{"formula": "Mo substituted at the Ni position in non-crystalline Ni60Nb40", "case": "site average", "xc": "PBEsol on r2SCAN geometries", "remark": "not checked against measurements; a learned potential made the glass; only 2 sites gave a value", "E_sub (vs. bulk Mo and bulk Ni) [eV]": 1.10}
{"formula": "a-InGaZnO4 (low density, 4.75 g/cc)", "case": "O atom (bonded to 1 In and 2 Ga; 3.36 Å from the defect) at interstitial H (charge +1; as a hydroxyl; nearest metals Ga at 2.4 Å, In at 2.7 Å, Ga at 3.3 Å, Zn at 3.5 Å and Ga at 3.7 Å)", "xc": "LAK on r2SCAN geometries", "remark": "such values missed their lab check; a learned potential made the glass", "electric quadrupole coupling constant C_Q of the O-17 nucleus [MHz]": 5.37}
{"formula": "clean TiN(100)", "case": "ordered monolayer of the alkyne C10H18 (R-C≡CH → RCC* + ½ H2, R = octyl), surface density 3.2 molecules per nm², 2 in each cell", "xc": "BEEF-vdW on rev-vdW-DF2 geometries", "remark": "not checked against measurements", "reaction energy per molecule relative to the uncoated surface and gas-phase molecules (negative = favorable) [eV]": -0.76, "work function of the bare surface [eV]": 3.15}
{"formula": "rutile SnO2", "sg": "P42/mnm", "case": "Ga on Sn's site, charge 0, spin 1/2, about C2v symmetry, nucleus: Sn with 6 O at 2.05 to 2.09 Å, 3.72 Å from the atom with the most spin, mean of 2 alike", "xc": "PBEsol on HSE06 geometries", "net spin within the atom's Voronoi cell [electrons]": -0.001}
{"formula": "interstitial H in amorphous In-Ga-Zn oxide (In:Ga:Zn = 2:1:3)", "case": "162-atom sample no. 6", "xc": "HISS", "remark": "a learned potential made the glass; not checked against measurements", "Ec − E(+1/-1) between the ground-state sites of the two charge states (q = -1: hydride only) [eV]": -0.85, "EC − ε(+1/-1) with each charge state at its lowest-energy site [eV]": -0.72}
{"formula": "cubic silicon", "sg": "Fd-3m", "case": "(111) ISF, short supercell", "xc": "r²SCAN", "normal displacement across the fault (positive for expansion) [angstrom]": 0.039}
{"formula": "amorphous Ga2O3 (a-Ga2O3)", "case": "Ga atom (bonded to 4 O; to 6 O without the defect; 2.93 Å from the defect) at interstitial H (charge +1; as a hydroxyl; nearest metals Ga at 2.5 Å, Ga at 2.6 Å, Ga at 2.9 Å, Ga at 3.0 Å and Ga at 3.3 Å)", "xc": "LAK on r2SCAN geometries", "remark": "such values missed their lab check; a learned potential made the glass", "⁷¹Ga QCC (C_Q) [MHz]": -21.1}
{"formula": "cubic boron nitride", "sg": "F-43m", "case": "boron–nitrogen divacancy (v_B–v_N), charge +2, spin 1, about C3v symmetry, nucleus: B with 4 N at 1.56 to 1.57 Å, 2.9 Å from the atom with the most spin, mean of 6 alike", "xc": "r2SCAN on HSE06 geometries", "nuclear quadrupole coupling constant of ¹¹B [MHz]": -0.09, "net spin within the atom's Voronoi cell [electrons]": -0.002}
{"formula": "dried a-SiO2 with strained, exposed Si atoms and 1.4 free OH groups per nm²", "case": "surface O atom (bonded to H and Si; donating an H bond to O; 2.5 Å below the adsorbate-free surface's top heavy atom) beside reacted CF3COOH (split into C2F3O2 (on Si) and H (on O)), surface coverage 0.69 nm⁻²", "xc": "HSE06 ΔSCF on r2SCAN+rVV10 geometries", "remark": "its lab check passed, but had no case like this; one small patch, and a learned potential made the glass; the surface is metastable, as it has a lower form; other products may be lower", "BE(O 1s) relative to E_vac of the surface prior to adsorption (single-line experimental calibration) [eV]": 537.86, "O 1s relative binding energy (substrate line set to zero) [eV]": -0.30}
{"formula": "Si-C bond-breaking step in wet etching of low-k SiCOH (modeled by the Si(OH)F2-CH3 cluster) by aqueous HF2⁻", "case": "3 additional explicit H₂O, etchant at 1 mol L⁻¹, associative reaction path", "xc": "ωB97M-V/C-PCM//B3LYP-D4", "remark": "this method missed its lab check; the change with temperature is unreliable; B3LYP-D4 and ωB97M-V disagree, so the saddle may be misplaced", "common logarithm of the transition-state theory (TST) rate per bond per second in 1 molar etchant at 80 °C": -7.3}
{"formula": "GaF3(01-12) at its fivefold site", "case": "ligand transfer F* + Al(CH3)3 → CH3* + AlF(CH3)2, which hands CH3 to a top Ga atom (originally bonded to 5 F), 2.01 nm² cell", "xc": "rev-vdW-DF2//r2SCAN+rVV10", "remark": "r2SCAN+rVV10 missed its lab check on barriers; no saddle was found; the barrier from the intact adsorbed state is unknown", "effective barrier including desorption, defined as the largest rise from any state to a later state [eV]": 1.61}
{"formula": "reaction of Rh(CH2CHCH2)(CO)2 with HI to form RhI(CO)2 and CH3CHCH2 in the gas phase", "xc": "transition-state theory with Eckart tunneling on r2SCAN-D4//ωB97X-D3(BJ)", "remark": "the same calculation in ωB97M-V missed its lab check on rates", "log10 of the high-pressure-limit rate constant (cm³ molecule⁻¹ s⁻¹) at 100 °C": -16.2, "log10 of the high-pressure-limit rate constant (cm³ molecule⁻¹ s⁻¹) at 200 °C": -15.7, "log10 of the high-pressure-limit rate constant (cm³ molecule⁻¹ s⁻¹) at 300 °C": -15.3, "log10 of the high-pressure-limit rate constant (cm³ molecule⁻¹ s⁻¹) at 400 °C": -15.1}
{"formula": "4H-silicon carbide", "sg": "P6_3mc", "case": "interstitial platinum (Pt_i), total magnetic moment 1 μB for q = +1 and 0 μB for q = 0", "xc": "r²SCAN", "remark": "such values missed their lab check", "emission linewidth at 0 K for electron capture by the +1 charge state [eV]": 0.39}
{"formula": "a-In-Ga-O (cation ratio In:Ga = 1:2)", "case": "O vacancy (charge +1; the missing O was bonded to 2 Ga; nearest metals Ga at 1.7 Å, Ga at 1.9 Å, Ga at 2.6 Å, In at 3.3 Å and In at 3.6 Å)", "xc": "HSE06 on r2SCAN geometries", "remark": "not checked against measurements; a learned potential made the glass; this form is never the stable one in HSE06", "square root of the second central moment of the full EPR spectrum due to In, Ga and H hyperfine interactions [mT]": 55.4, "standard deviation of the complete electron paramagnetic resonance line shape from hyperfine coupling to all indium, gallium and hydrogen nuclei but the single largest contributor [mT]": 29.6, "spin participation ratio (as a fraction of a cell of about 180 atoms)": 0.039}
{"formula": "displacement of H2O from [Au(NH3)(H2O)3]³⁺ by NH3 to form [Au(NH3)2(H2O)2]³⁺ in aqueous solution", "xc": "ωB97M-V/SMD//B3LYP-D4 with no outer waters", "remark": "this method missed its lab check; the method's mean absolute error on like measurements is 8.1 log units", "decadic logarithm of the complexation constant at 25 °C": 20.1, "ΔrG⦵(25 °C) [kJ/mol]": -114.7}
{"formula": "splitting of CH2NH* into CH2* and NH* on the Al3Ti(110) surface with aluminum as the outermost layer", "xc": "RPBE//rev-vdW-DF2", "forward barrier Ea,fwd, referenced to the adsorbed reactant [eV]": 1.06, "transition-state energy relative to the gas-phase reactant [eV]": 0.24}